crystal  system  method  remark  result
amorphous Si36N35C29 at 2.756 g/cm³  -  r2SCAN+rVV10  a learned potential made the glass  Cahill-Pohl minimum thermal conductivity at 300 K 1.6 W/(m K); Cahill-Pohl minimum thermal conductivity at high temperature 2.5 W/(m K); longitudinal speed of sound 10.1 km/s; transverse speed of sound 5.94 km/s
amorphous Zr83Hf10Al7 oxide  -  r2SCAN+rVV10  a learned potential made the glass  Cahill-Pohl minimum thermal conductivity at 300 K 1.1 W/(m K); Cahill-Pohl minimum thermal conductivity at high temperature 1.2 W/(m K); longitudinal speed of sound 5.94 km/s; transverse speed of sound 2.95 km/s
non-crystalline SbTeS (atomic ratio Sb:Te:S = 40:10:50)  -  r2SCAN+rVV10  a learned potential made the glass; this method failed its lab check; its conductivities tend to be low  Allen-Feldman thermal conductivity (100 K) 0.162 W/(m K); Allen-Feldman thermal conductivity (150 K) 0.181 W/(m K); Allen-Feldman thermal conductivity (200 K) 0.191 W/(m K); Allen-Feldman thermal conductivity (250 K) 0.196 W/(m K); Allen-Feldman thermal conductivity (400 K) 0.203 W/(m K); Allen-Feldman thermal conductivity (500 K) 0.204 W/(m K)
amorphous Sb58Te42  -  r2SCAN with HSE06's shift  a learned potential made the glass  refractive index at 1550 nm 5.637
non-crystalline ZrHfTiTaOx (Zr:Hf:Ti:Ta = 44:25:25:6)  -  r2SCAN+rVV10  a learned potential made the glass  harmonic heat capacity (100 K) 0.156 J/(g K); harmonic heat capacity (150 K) 0.243 J/(g K); harmonic heat capacity (200 K) 0.313 J/(g K); harmonic heat capacity (250 K) 0.365 J/(g K); harmonic heat capacity (300 K) 0.403 J/(g K); harmonic heat capacity (400 K) 0.451 J/(g K)
non-crystalline Ge–Te–S (21 at.% Ge, 14 at.% Te and 65 at.% S)  -  r2SCAN  a learned potential made the glass  static dielectric constant 7.946
amorphous In19Si17Se64  -  r2SCAN+rVV10  a learned potential made the glass; this method failed its lab check; its conductivities tend to be low  Allen-Feldman thermal conductivity at 300 K 0.161 W/(m K); thermal diffusivity at 300 K 0.126 mm²/s
non-crystalline AlSiLiZnOx (Al:Si:Li:Zn = 51:21:16:12)  -  r2SCAN  a learned potential made the glass  static dielectric constant 7.378
non-crystalline GeO (atomic ratio Ge:O = 33.3:66.7)  chlorine interstitial defect (Cl_i)  HSE06  this method missed its lab check; a learned potential made the glass  standard deviation over sites of the vertical level above valence band (charge 0 to -1) 0.19 eV
non-crystalline Hf-Si-O-N (cation ratio Hf:Si = 62:38, N/(N+O) = 0.27)  -  r2SCAN+rVV10  a learned potential made the glass  electronic dielectric constant 4.19; static dielectric constant 14.4
non-crystalline aluminum yttrium oxide (Y/(Al+Y) = 0.4)  -  r2SCAN+rVV10  a learned potential made the glass  electronic dielectric constant 3.24; static dielectric constant 12.6
amorphous In63Zn37 oxide  -  r2SCAN  a learned potential made the glass  static dielectric constant 14.703